{"compound": "second transition state (TS2) in the mechanism by which HCl cleaves the V–O bond of VO(OH)2-OVO(OH)2 (a cluster representing V2O5) in water", "system": "3 further explicit waters, etchant at 1 mol/L, its parts already together, a path on which the metal first binds the new group; at this point: H transfer", "method": "ωB97M-V/SMD//B3LYP-D4", "Wiberg index of the scissile V–O bond to the leaving group": 0.72, "IAO atomic charge at the V centre [e]": 1.33, "charge of the departing O atom in the intrinsic atomic orbital basis [e]": -0.81}